Computed values

r2SCAN predicts that TbB2 [P6/mmm, hexagonal] has a ΔEf of -0.61 eV/atom.
r2SCAN gives ZnRhNiMg [F-43m, cubic] a ΔEf of -0.35 eV/atom.
r2SCAN gives PdNa2Cl4 [P4/ncc, tetragonal] a ΔEf of -1.49 eV/atom.
r2SCAN gives AlCrSe3 [Pnma] a ΔEf of -0.95 eV/atom.